formula; space group; case; theory; average isomer shift relative to InSb [mm/s]
LaO8Sb2Y; I-4; 121Sb Mössbauer spectroscopy; r2SCAN; 6.55
Dy2Sb5; P21/m; 121Sb Mössbauer spectroscopy; r2SCAN+rVV10; -0.88
CaRh3Sb2; C2/m; 121Sb Mössbauer spectroscopy; r2SCAN; 2.10
O12PrSb5; R-3m; 121Sb Mössbauer spectroscopy; r2SCAN; 3.42
La2MgPd3Sb4; P-4m2; 121Sb Mössbauer spectroscopy; r2SCAN; 0.66
CuMnSb2Se5; Cmc21; 121Sb Mössbauer spectroscopy; r2SCAN+rVV10; -5.15
Ba2Au4GeSb3; P-4m2; 121Sb Mössbauer spectrum; r2SCAN+rVV10; -0.01
Ba2PtRh3Sb4; P-4m2; 121Sb Mössbauer spectroscopy; r2SCAN; 1.07